DFT results

Crystal & Symmetry & System & expt. & Functional & Remark & Result \\
\hline
Hf2Ti3CN4 & R3m & -1% (0001) biaxial strain & - & GGA-PBE & - & DOS within ~0.2 eV of E_F 0.364 states/eV per atom; energy relative to the unstrained structure 3.417 meV atom⁻¹; mean in-plane stress σ_∥ (positive = tensile) -5.105 GPa \\
Li2RhIn & F-43m & - & - & GGA-PBEsol & - & DOS within ~0.2 eV of E_F 0.354 states/eV per atom; average electron speed at the Fermi level 7.599 10⁵ m/s; free-carrier plasma energy averaged over all directions 6.127 eV; ρ_0λ averaged over transport directions 10.52 10⁻¹⁶ Ω m² \\
Cd2WC2 & Imm2 & - & - & GGA-PBEsol & doubtful & DOS within ~0.2 eV of E_F 0.189 states/eV per atom \\
Ru2Co3Ni3 & P-4m2 & keeping the Fe2Co3Ni3 lattice & - & MS2 & - & DOS within ~0.2 eV of E_F 0.981 states/eV per atom; spin polarization ratio near the Fermi energy 7.82 %; largest atomic spin magnetic moment 1.684 μ_B \\
MoFe2Al & Fm-3m & keeping the CrFe2Al lattice & - & GGA-PBEsol & - & DOS within ~0.2 eV of E_F 0.821 states/eV per atom; average electron speed at the Fermi level 2.133 10⁵ m/s; spin polarization ratio near the Fermi energy 71.46 %; G_VRH 107.1 GPa; Hill Young's modulus E_H 292.8 GPa; elastic constant C11 439.8 GPa \\
L10 TiGa & P4/mmm & - & - & GGA-PBE & - & DOS within ~0.2 eV of E_F 0.737 states/eV per atom; average electron speed at the Fermi level 4.109 10⁵ m/s \\
VSn2S3Se3 & P3m1 & -1.2% uniaxial strain along [1-100] & - & DFT-LDA & - & DOS within ~0.2 eV of E_F 0.261 states/eV per atom; spin polarization ratio near the Fermi energy 67.06 %; largest atomic spin magnetic moment 1.106 μ_B \\
La2CuSnO6 & R-3 & - & - & GGA-PBE & - & DOS within ~0.2 eV of E_F 0.299 states/eV per atom; spin polarization ratio near the Fermi energy -99.12 %; largest atomic spin magnetic moment 0.616 μ_B \\
WCoCuAl & P4mm & +2% strain along the [100] axis, no transverse cell relaxation & - & GGA-PBEsol & - & DOS within ~0.2 eV of E_F 0.582 states/eV per atom; average electron speed at the Fermi level 3.508 10⁵ m/s; energy relative to the unstrained structure 4.724 meV atom⁻¹; longitudinal stress in uniaxial tension (+) or compression (−) 6.030 GPa \\
titanium mononitride & - & - & shear modulus = 173 GPa (Brillouin scattering), Young's modulus = 350 GPa, C11 = 625 GPa (cubic), C12 = 165 GPa (cubic) & MS2 & - & DOS within ~0.2 eV of E_F 0.406 states/eV per atom; average electron speed at the Fermi level 7.359 10⁵ m/s; G_VRH 204.2 GPa; Hill Young's modulus E_H 501.7 GPa; elastic constant C11 668.0 GPa; elastic constant C12 128.1 GPa \\
ScBP2 & P-3m1 & - & - & PBE+D3(BJ) & - & DOS within ~0.2 eV of E_F 0.466 states/eV per atom \\
AgIn2 & I4/mmm & - & - & r²SCAN+D3(BJ) & - & DOS within ~0.2 eV of E_F 0.343 states/eV per atom; average electron speed at the Fermi level 12.92 10⁵ m/s \\
TiNbC2 & P4/mmm & - & - & GGA-PBE & - & DOS within ~0.2 eV of E_F 0.325 states/eV per atom; average electron speed at the Fermi level 6.201 10⁵ m/s \\
HfPdSi4 & F222 & at 20 GPa & - & DFT-LDA & - & DOS within ~0.2 eV of E_F 0.453 states/eV per atom \\
indium metal & Im-3m & - & - & GGA-PBE & - & DOS within ~0.2 eV of E_F 0.470 states/eV per atom; average electron speed at the Fermi level 14.52 10⁵ m/s; elastic constant C11 35.78 GPa; elastic constant C12 36.67 GPa; elastic constant C44 9.49 GPa \\
LaNdH6 & R-3m & - & - & DFT-LDA & - & DOS within ~0.2 eV of E_F 0.768 states/eV per atom; spin polarization ratio near the Fermi energy 97.04 %; largest atomic spin magnetic moment 2.943 μ_B \\
Ba2VRuO6 & P4/mmm & under +1.2% shear between [100] and [001] & - & DFT-LDA & - & DOS within ~0.2 eV of E_F 0.473 states/eV per atom; largest atomic spin magnetic moment 0.673 μ_B \\
Be4PdZn & F-43m & on the lattice of Be4CuZn & - & GGA-PBE & - & DOS within ~0.2 eV of E_F 0.165 states/eV per atom \\
CuSnO2 & P4mm & keeping the CdSnO2 lattice & - & vdW-DF-cx & - & DOS within ~0.2 eV of E_F 0.571 states/eV per atom; average electron speed at the Fermi level 2.520 10⁵ m/s \\
ScTaBi2Cl2 & P2/m & - & - & PBE+rVV10L & - & DOS within ~0.2 eV of E_F 0.507 states/eV per atom \\
LaPt5 & P6/mmm & -3% (0001) biaxial strain & - & GGA-PBEsol & doubtful & DOS within ~0.2 eV of E_F 0.622 states/eV per atom \\
Fe3GeS4O & P-6m2 & +1.2% (0001) biaxial strain & - & GGA-PBE & - & DOS within ~0.2 eV of E_F 0.990 states/eV per atom; spin polarization ratio near the Fermi energy -52.24 %; largest atomic spin magnetic moment 3.353 μ_B; energy relative to the unstrained structure 1.523 meV atom⁻¹; mean in-plane stress σ_∥ (positive = tensile) 1.348 GPa \\
SnGe & Imm2 & - & - & revTPSS & - & DOS within ~0.2 eV of E_F 0.051 states/eV per atom \\
MoPF & P-6m2 & - & - & rev-vdW-DF2 & - & DOS within ~0.2 eV of E_F 0.878 states/eV per atom; spin polarization ratio near the Fermi energy 35.46 % \\